Calculations on tetragonal CoFe4 (I4/mmm) with r²SCAN yield a crystal density of 8.12 g/cc, a ΔE vs. competing phases of -6 meV per atom, an E_coh per atom of 4.79 eV/atom and a density of states at the Fermi energy of 0.41 per eV per atom.
With r2SCAN+rVV10, we obtain for tetragonal TcClF3 (I4mm) a crystal density of 3.60 g/cc, a ΔE vs. competing phases of 117 meV per atom and an E_coh per atom of 4.06 eV/atom.